First-principles data

We ran transition-state theory on rev-vdW-DF2//r2SCAN+rVV10 on the reaction O-[C4H12NSi]* + RuCp2 → O-Ru(C5H5)* + [C4H12NSi]C5H5 (RuCp2 = bis(cyclopentadienyl)ruthenium) at a full inhibitor layer of bis(dimethylamino)dimethylsilane (bound by SiMe2(NMe2)2 + H* → SiC4H12N* + C2H7N; 2.1 per nm²), less one molecule per cell, on OH-terminated amorphous SiO2 (4.1 OH nm⁻²) (1.45 nm² cell, gas at 10 Pa) (remark: not checked against measurements; a higher saddle may lie on the way; from a constrained structure, not a true saddle; one patch of a glass that a learned potential made; the reference layer relaxed to a lower form; the slab has a lower form; with estimated vibrations) and found that its log10 of the first-order rate constant for reaction of the adsorbed species, in s⁻¹, at 250 °C is -22.8. We ran transition-state theory on optB88-vdW//r2SCAN+rVV10 on the reaction O-[C3H9Si]* + MoO2Cl2 → O-MoOCl2(O[C3H9Si])* at a full inhibitor layer of (dimethylamino)trimethylsilane (bound by SiMe3(NMe2) + H* → SiC3H9* + C2H7N; 2.5 per nm²) on OH-terminated amorphous HfO2 (6.7 OH nm⁻²) (1.19 nm² cell, gas at 10 Pa) (remark: not checked against measurements; an unconfirmed saddle; one patch of a glass that a learned potential made; with estimated vibrations) and found that its log10 of the first-order rate constant for reaction of the adsorbed species, in s⁻¹, at 400 °C is 2.4. When the reaction O-H* + HfCp(NMe2)3 → O-Hf(NMe2)3* + CpH (HfCp(NMe2)3 = (cyclopentadienyl)tris(dimethylamido)hafnium) on (0001) surface of β-Si3N4 with 6.0 OH and 6.0 NH groups per square nanometre (1.50 nm² cell, gas at 10 Pa) is calculated with transition-state theory on ωB97M-V//r2SCAN+rVV10 (remark: r2SCAN+rVV10 missed its lab check on sticking probabilities; an approximate top, which may be no true saddle; the slab has a lower form; with estimated vibrations), the log10 of the first-order rate constant for reaction of the adsorbed species, in s⁻¹, at 250 °C is -0.4. We ran transition-state theory on optB88-vdW//r2SCAN+rVV10 on the reaction SiMe2(C2H4CF3)(NMe2) → SiMe2(C2H4CF3)* + NMe2* (SiMe2(C2H4CF3)(NMe2) = (dimethylamino)dimethyl(3,3,3-trifluoropropyl)silane) on amorphous Al2O3 with 7.2 OH per nm² (1.11 nm² cell, gas at 10 Pa) (remark: r2SCAN+rVV10 missed its lab check on sticking probabilities; crowded by its periodic images; one patch of a glass that a learned potential made; other bonds change too; the slab has a lower form; with estimated vibrations) and found that its log10 of the first-order rate constant for reaction of the adsorbed species, in s⁻¹, at 250 °C is -3.5. We ran transition-state theory on rev-vdW-DF2//r2SCAN+rVV10 on the reaction RuO4 → RuO4* (between the inhibitors) at a full inhibitor layer of 1-hexyne (bound by BuCCH → C6H9* + ½ H2; 6.1 per nm²) on Cu (111), bare (1.48 nm² cell, gas at 10 Pa) (remark: not checked against measurements; each molecule is taken to wait as the bound ion; from a constrained structure, not a true saddle; the adsorbed precursor is ionized, so this holds only at about one per cell; the inhibitors move aside, over an unknown barrier; the top may be a constrained point on the way into the layer; with estimated vibrations) and found that its log10 of the first-order rate constant for reaction of the adsorbed species, in s⁻¹, at 250 °C is -2.4. When the reaction Ru(C6H6)(chd) → Ru(chd)* + C6H6* (Ru(C6H6)(chd) = (benzene)(1,3-cyclohexadiene)ruthenium) at a full inhibitor layer of (dimethylamino)trimethylsilane (bound by SiMe3(NMe2) → SiC5H14N* + ½ H2; 1.9 per nm²) on Ru (0001), bare (1.57 nm² cell, gas at 10 Pa) is calculated with transition-state theory on optB88-vdW//r2SCAN+rVV10 (remark: not checked against measurements; from a constrained structure, not a true saddle; the inhibitors move aside, over an unknown barrier; the top may be a constrained point on the way into the layer; with estimated vibrations), the log10 of the first-order rate constant for reaction of the adsorbed species, in s⁻¹, at 250 °C is 5.7. We ran transition-state theory on rev-vdW-DF2//r2SCAN+rVV10 on the reaction HfCp(NMe2)3 → Hf(C5H5)(NMe2)2* + NMe2* (HfCp(NMe2)3 = (cyclopentadienyl)tris(dimethylamido)hafnium) at a full inhibitor layer of 1,3-dimethylimidazol-2-ylidene (bound by IMe → C5H7N2* + ½ H2; 3.4 per nm²) on W (110), bare (1.48 nm² cell, gas at 10 Pa) (remark: not checked against measurements; from a constrained structure, not a true saddle; the inhibitors move aside, over an unknown barrier; with estimated vibrations) and found that its log10 of the first-order rate constant for reaction of the adsorbed species, in s⁻¹, at 250 °C is -45.4. When the reaction [C4H9S]* + MoO2(acac)2 → acac* + [C4H9S]MoO2(acac) (MoO2(acac)2 = bis(acetylacetonato)dioxomolybdenum) at a full inhibitor layer of butanethiol (bound by BuSH → C4H9S* + ½ H2; 5.9 per nm²), less one molecule per cell, on Mo (110), bare (1.54 nm² cell, gas at 10 Pa) is calculated with transition-state theory on rev-vdW-DF2//r2SCAN+rVV10 (remark: not checked against measurements; from a constrained structure, not a true saddle; with estimated vibrations), the log10 of the first-order rate constant for reaction of the adsorbed species, in s⁻¹, at 250 °C is -15.6. We ran transition-state theory on rev-vdW-DF2//r2SCAN+rVV10 on the reaction [C5H7O2]* + MoCl5 → Cl* + [C5H7O2]MoCl4* at a full inhibitor layer of acetylacetone (enol) (bound by Hacac → C5H7O2* + ½ H2; 3.4 per nm²) on pristine TiN(100) (1.78 nm² cell, gas at 10 Pa) (remark: not checked against measurements; each molecule is taken to wait as the bound ion; from a constrained structure, not a true saddle; the adsorbed precursor is ionized, so this holds only at about one per cell; with estimated vibrations) and found that its log10 of the first-order rate constant for reaction of the adsorbed species, in s⁻¹, at 400 °C is -7.2.